Calculated properties

According to r2SCAN meta-GGA, the (1 1 0) face of Sr₂RhF₈ [C2/m, #12] (terminated by F over Sr, from the bulk band edges) has an EA of 5.98 eV.

According to r2SCAN meta-GGA, a randomly substituted solid solution of Nb₀.₇₅Gd₀.₂₅B₂ [P6/mmm, #191] has a formation enthalpy of -0.70 eV per atom.